DFT results

Compound & Space group & Case & Theory & Result \\
\hline
HfN (hafnium mononitride) & Fm3̄m, #225 & randomly distributed Hf vacancies, 2.9 defects per 100 lattice sites, i.e. 6% of the Hf sublattice & DFT-PBEsol & typical nearest-neighbour Hf–Hf separation 3.10 Å; typical shortest Hf–N distance for each Hf atom 2.20 Å; typical nearest-neighbour N–N separation 3.10 Å \\
HfSi₂ (hafnium disilicide) & Cmcm, #63 & randomly distributed Si vacancies, 5.9 defects per 100 lattice sites, i.e. 9% of the Si sublattice & DFT-PBEsol & typical nearest-neighbour Hf–Hf separation 3.44 Å; typical shortest Hf–Si distance for each Hf atom 2.65 Å; typical nearest-neighbour Si–Si separation 2.50 Å \\